DFT results

Crystal; Space group; Case; expt.; Functional; Result
Ba2HfO4; I4/mmm, No. 139; -; -; r2SCAN; formation energy from the elements -3.4 eV atom⁻¹
MnPdGe2; P21, No. 4; -; -; r2SCAN; "ρ_calc 8.43 g cm⁻³; energy relative to competing phases 147 meV atom⁻¹; cohesive energy 3.93 eV atom⁻¹; DOS(EF) 0.42 per eV per atom"
V2AuGe; I4/mmm, No. 139; -; -; PET-OMat, harmonic, on a structure that the potential relaxed and DFT didn't; "lowest Γ-point optical phonon frequency from a machine-learned potential (negative if imaginary) 131 cm⁻¹; maximum phonon frequency at Γ from a machine-learned interatomic potential (no NAC) 268 cm⁻¹; MLIP-predicted frequency of the softest cell-doubling mode (negative for an unstable mode) 64 cm⁻¹; imaginary soft-mode frequency from an ML potential (most negative value, 0 if none) 0 cm⁻¹; maximum phonon frequency (machine-learning potential) 289 cm⁻¹; first moment of the normalised phonon DOS from a machine-learned potential 167 cm⁻¹"
NiTeSe5; P1, No. 1; -; -; r2SCAN+rVV10; "ρ_calc 5.69 g cm⁻³; energy relative to competing phases 48 meV atom⁻¹; cohesive energy 3.10 eV atom⁻¹"
VB2O4; Cc, No. 9; -; -; r2SCAN+U; "rigidity modulus 93 GPa; Young's modulus of elasticity 236 GPa"
Ga2SnTe; I-42d; (112) surface; -; r2SCAN+rVV10; surface formation energy 0.7 J/m²
BeAl2GeN4; Pc, No. 7; -; -; HSE06; calculated band gap Eg 5.4 eV
BaZrO2; P3m1, No. 156; -; -; r2SCAN; "ρ_calc 6.29 g cm⁻³; energy relative to competing phases 418 meV atom⁻¹; cohesive energy 5.93 eV atom⁻¹; DOS(EF) 0.17 per eV per atom"
B2O3; Cmcm; -; B2O3 (hexagonal, P3121): formation enthalpy = -1272 kJ/mol; r2SCAN+rVV10; formation energy from the elements -2.5 eV atom⁻¹
Na4AlNH4; Cmc21, No. 36; -; -; r2SCAN+rVV10; atomic volume 13 Å3/atom
Ba2CuSe3; Pnma, No. 62; -; -; r2SCAN; formation energy from the elements -1.6 eV atom⁻¹
LiAgVO4; Imma, No. 74; -; -; r2SCAN; bulk modulus B 94 GPa
Y2HfSi; Pbcm, No. 57; -; -; r2SCAN; formation energy from the elements -0.5 eV atom⁻¹
CsSrBr3; Pnma; (010) surface; -; r2SCAN; surface formation energy 0.2 J/m²
MoSeF7; P-1, No. 2; -; -; r2SCAN+U+rVV10; net spin moment 0.0 Bohr magnetons per atom
Ca3Mo2O7; Cc, No. 9; -; -; r2SCAN+U; "rigidity modulus 68 GPa; Young's modulus of elasticity 177 GPa"